When CaBiO2Br (space group No. 11) is calculated with r²SCAN shifted to the HSE06 gap, the photon energy at which the direct absorption coefficient reaches 1 μm⁻¹ is 4.88 eV, the calculated energy difference ΔE (absorption onset minus band gap) is 0.36 eV, the photon energy at which the direct absorption coefficient reaches 10 μm⁻¹ is 5.13 eV, the direct absorption coefficient at 589 nm is 0.00 per μm and the ideal solar cell efficiency η (thickness L = 0.5 μm, direct absorption) is 0.0 %.
When Ba2NpCl8 (space group No. 12) is calculated with r²SCAN+rVV10 shifted to the HSE06 gap, the photon energy at which the direct absorption coefficient reaches 1 μm⁻¹ is 2.87 eV, the calculated energy difference ΔE (absorption onset minus band gap) is 0.11 eV, the photon energy at which the direct absorption coefficient reaches 10 μm⁻¹ is 3.77 eV, the direct absorption coefficient at 589 nm is 0.00 per μm and the ideal solar cell efficiency η (thickness L = 0.5 μm, direct absorption) is 5.7 %.
When C10H4O9Sr2 (space group No. 15) is calculated with r²SCAN+rVV10 shifted to the HSE06 gap, the photon energy at which the direct absorption coefficient reaches 1 μm⁻¹ is 4.20 eV, the calculated energy difference ΔE (absorption onset minus band gap) is 0.00 eV, the photon energy at which the direct absorption coefficient reaches 10 μm⁻¹ is 4.46 eV, the direct absorption coefficient at 589 nm is 0.00 per μm and the ideal solar cell efficiency η (thickness L = 0.5 μm, direct absorption) is 0.0 %.
We ran r²SCAN+rVV10 shifted to the HSE06 gap on K3Na2InBr6 (space group No. 12) and found that its photon energy at which the direct absorption coefficient reaches 1 μm⁻¹ is 3.85 eV, its calculated energy difference ΔE (absorption onset minus band gap) is 0.03 eV, its photon energy at which the direct absorption coefficient reaches 10 μm⁻¹ is 4.23 eV, its direct absorption coefficient at 589 nm is 0.00 per μm and its ideal solar cell efficiency η (thickness L = 0.5 μm, direct absorption) is 0.2 %.
When Cs2PtCl4F2 (space group I4/mmm) is calculated with r²SCAN+rVV10 shifted to the HSE06 gap, the photon energy at which the direct absorption coefficient reaches 1 μm⁻¹ is 4.10 eV, the calculated energy difference ΔE (absorption onset minus band gap) is 0.90 eV, the photon energy at which the direct absorption coefficient reaches 10 μm⁻¹ is 4.29 eV, the direct absorption coefficient at 589 nm is 0.00 per μm and the ideal solar cell efficiency η (thickness L = 0.5 μm, direct absorption) is 0.5 %.
We ran r²SCAN+U shifted to the HSE06 gap on wilhelmkleinite (ZnFe2(AsO4)2(OH)2) and found that its photon energy at which the direct absorption coefficient reaches 1 μm⁻¹ is 4.19 eV, its calculated energy difference ΔE (absorption onset minus band gap) is 0.04 eV, its photon energy at which the direct absorption coefficient reaches 10 μm⁻¹ is 4.29 eV, its direct absorption coefficient at 589 nm is 0.00 per μm and its ideal solar cell efficiency η (thickness L = 0.5 μm, direct absorption) is 0.0 %.
We ran r²SCAN+rVV10 shifted to the HSE06 gap on C10H12N2 (space group No. 14) and found that its photon energy at which the direct absorption coefficient reaches 1 μm⁻¹ is 5.03 eV, its calculated energy difference ΔE (absorption onset minus band gap) is 0.01 eV, its photon energy at which the direct absorption coefficient reaches 10 μm⁻¹ is 5.38 eV, its direct absorption coefficient at 589 nm is 0.00 per μm and its ideal solar cell efficiency η (thickness L = 0.5 μm, direct absorption) is 0.0 %.
We ran r²SCAN+rVV10 shifted to the HSE06 gap on Rb2KIrCl6 (space group P-3m1) and found that its photon energy at which the direct absorption coefficient reaches 1 μm⁻¹ is 3.93 eV, its calculated energy difference ΔE (absorption onset minus band gap) is 0.31 eV, its photon energy at which the direct absorption coefficient reaches 10 μm⁻¹ is 5.59 eV, its direct absorption coefficient at 589 nm is 0.00 per μm and its ideal solar cell efficiency η (thickness L = 0.5 μm, direct absorption) is 0.2 %.
We ran r²SCAN shifted to the HSE06 gap on InGaTeO6 (space group No. 163) and found that its photon energy at which the direct absorption coefficient reaches 1 μm⁻¹ is 3.69 eV, its calculated energy difference ΔE (absorption onset minus band gap) is 0.29 eV, its photon energy at which the direct absorption coefficient reaches 10 μm⁻¹ is 5.46 eV, its direct absorption coefficient at 589 nm is 0.00 per μm and its ideal solar cell efficiency η (thickness L = 0.5 μm, direct absorption) is 0.5 %.
When C6H8N10 (space group No. 14) is calculated with r²SCAN+rVV10 shifted to the HSE06 gap, the photon energy at which the direct absorption coefficient reaches 1 μm⁻¹ is 3.98 eV, the calculated energy difference ΔE (absorption onset minus band gap) is 0.12 eV, the photon energy at which the direct absorption coefficient reaches 10 μm⁻¹ is 4.07 eV, the direct absorption coefficient at 589 nm is 0.00 per μm and the ideal solar cell efficiency η (thickness L = 0.5 μm, direct absorption) is 0.0 %.
When CsScCl4 (space group No. 60) is calculated with r²SCAN+rVV10 shifted to the HSE06 gap, the photon energy at which the direct absorption coefficient reaches 1 μm⁻¹ is 5.71 eV, the calculated energy difference ΔE (absorption onset minus band gap) is 0.10 eV, the photon energy at which the direct absorption coefficient reaches 10 μm⁻¹ is 5.79 eV, the direct absorption coefficient at 589 nm is 0.00 per μm and the ideal solar cell efficiency η (thickness L = 0.5 μm, direct absorption) is 0.0 %.
When CaC2 (space group No. 12) is calculated with r²SCAN shifted to the HSE06 gap, the photon energy at which the direct absorption coefficient reaches 1 μm⁻¹ is 3.92 eV, the calculated energy difference ΔE (absorption onset minus band gap) is 1.24 eV, the photon energy at which the direct absorption coefficient reaches 10 μm⁻¹ is 4.38 eV, the direct absorption coefficient at 589 nm is 0.00 per μm and the ideal solar cell efficiency η (thickness L = 0.5 μm, direct absorption) is 0.1 %.
When TlZnVF6 (space group Imma) is calculated with r²SCAN+U shifted to the HSE06 gap, the photon energy at which the direct absorption coefficient reaches 1 μm⁻¹ is 5.08 eV, the calculated energy difference ΔE (absorption onset minus band gap) is 1.40 eV, the photon energy at which the direct absorption coefficient reaches 10 μm⁻¹ is 7.25 eV, the direct absorption coefficient at 589 nm is 0.00 per μm and the ideal solar cell efficiency η (thickness L = 0.5 μm, direct absorption) is 0.0 %.
We ran r²SCAN+U shifted to the HSE06 gap on Li2CrF6 (space group P21/c) and found that its photon energy at which the direct absorption coefficient reaches 1 μm⁻¹ is 3.19 eV, its calculated energy difference ΔE (absorption onset minus band gap) is 0.04 eV, its photon energy at which the direct absorption coefficient reaches 10 μm⁻¹ is 3.49 eV, its direct absorption coefficient at 589 nm is 0.00 per μm and its ideal solar cell efficiency η (thickness L = 0.5 μm, direct absorption) is 2.0 %.
When C26H24Cd2N6O14 (space group P-1) is calculated with r²SCAN+rVV10 shifted to the HSE06 gap, the photon energy at which the direct absorption coefficient reaches 1 μm⁻¹ is 3.17 eV, the calculated energy difference ΔE (absorption onset minus band gap) is 0.03 eV, the photon energy at which the direct absorption coefficient reaches 10 μm⁻¹ is 4.13 eV, the direct absorption coefficient at 589 nm is 0.00 per μm and the ideal solar cell efficiency η (thickness L = 0.5 μm, direct absorption) is 2.1 %.
When MoO3·H2O (space group P-1) is calculated with r²SCAN+rVV10 shifted to the HSE06 gap, the photon energy at which the direct absorption coefficient reaches 1 μm⁻¹ is 4.76 eV, the calculated energy difference ΔE (absorption onset minus band gap) is 0.09 eV, the photon energy at which the direct absorption coefficient reaches 10 μm⁻¹ is 5.13 eV, the direct absorption coefficient at 589 nm is 0.00 per μm and the ideal solar cell efficiency η (thickness L = 0.5 μm, direct absorption) is 0.0 %.
We ran r²SCAN shifted to the HSE06 gap + spin-orbit coupling on SrICl (space group No. 11) and found that its photon energy at which the direct absorption coefficient reaches 1 μm⁻¹ is 5.25 eV, its calculated energy difference ΔE (absorption onset minus band gap) is 0.16 eV, its photon energy at which the direct absorption coefficient reaches 10 μm⁻¹ is 5.62 eV, its direct absorption coefficient at 589 nm is 0.00 per μm and its ideal solar cell efficiency η (thickness L = 0.5 μm, direct absorption) is 0.0 %.
We ran r²SCAN+rVV10 shifted to the HSE06 gap on TlPaCl6 (space group No. 148) and found that its photon energy at which the direct absorption coefficient reaches 1 μm⁻¹ is 3.87 eV, its calculated energy difference ΔE (absorption onset minus band gap) is 0.22 eV, its photon energy at which the direct absorption coefficient reaches 10 μm⁻¹ is 4.02 eV, its direct absorption coefficient at 589 nm is 0.00 per μm and its ideal solar cell efficiency η (thickness L = 0.5 μm, direct absorption) is 0.2 %.
When β-BaB4O7 is calculated with r²SCAN shifted to the HSE06 gap, the photon energy at which the direct absorption coefficient reaches 1 μm⁻¹ is 8.86 eV, the calculated energy difference ΔE (absorption onset minus band gap) is 0.47 eV, the photon energy at which the direct absorption coefficient reaches 10 μm⁻¹ is 9.56 eV, the direct absorption coefficient at 589 nm is 0.00 per μm and the ideal solar cell efficiency η (thickness L = 0.5 μm, direct absorption) is 0.0 %.
We ran r²SCAN+rVV10 shifted to the HSE06 gap on C12H6N4 (space group P21/c) and found that its photon energy at which the direct absorption coefficient reaches 1 μm⁻¹ is 4.27 eV, its calculated energy difference ΔE (absorption onset minus band gap) is 0.13 eV, its photon energy at which the direct absorption coefficient reaches 10 μm⁻¹ is 4.28 eV, its direct absorption coefficient at 589 nm is 0.00 per μm and its ideal solar cell efficiency η (thickness L = 0.5 μm, direct absorption) is 0.0 %.
When CaBi2TiO6 (space group R3) is calculated with r²SCAN shifted to the HSE06 gap + spin-orbit coupling, the photon energy at which the direct absorption coefficient reaches 1 μm⁻¹ is 3.58 eV, the calculated energy difference ΔE (absorption onset minus band gap) is 0.00 eV, the photon energy at which the direct absorption coefficient reaches 10 μm⁻¹ is 3.62 eV, the direct absorption coefficient at 589 nm is 0.00 per μm and the ideal solar cell efficiency η (thickness L = 0.5 μm, direct absorption) is 1.0 %.
We ran r²SCAN shifted to the HSE06 gap + spin-orbit coupling on K6AtCl5 (space group No. 12) and found that its photon energy at which the direct absorption coefficient reaches 1 μm⁻¹ is 4.56 eV, its calculated energy difference ΔE (absorption onset minus band gap) is 0.08 eV, its photon energy at which the direct absorption coefficient reaches 10 μm⁻¹ is 5.94 eV, its direct absorption coefficient at 589 nm is 0.00 per μm and its ideal solar cell efficiency η (thickness L = 0.5 μm, direct absorption) is 0.0 %.
We ran r²SCAN+U shifted to the HSE06 gap on Rb3Zn2VF9 (space group No. 164) and found that its photon energy at which the direct absorption coefficient reaches 1 μm⁻¹ is 6.96 eV, its calculated energy difference ΔE (absorption onset minus band gap) is 3.95 eV, its photon energy at which the direct absorption coefficient reaches 10 μm⁻¹ is 8.12 eV, its direct absorption coefficient at 589 nm is 0.00 per μm and its ideal solar cell efficiency η (thickness L = 0.5 μm, direct absorption) is 0.0 %.
We ran r²SCAN+rVV10 shifted to the HSE06 gap on KUOS2 (space group No. 11) and found that its photon energy at which the direct absorption coefficient reaches 1 μm⁻¹ is 3.13 eV, its calculated energy difference ΔE (absorption onset minus band gap) is 0.12 eV, its photon energy at which the direct absorption coefficient reaches 10 μm⁻¹ is 4.46 eV, its direct absorption coefficient at 589 nm is 0.00 per μm and its ideal solar cell efficiency η (thickness L = 0.5 μm, direct absorption) is 1.7 %.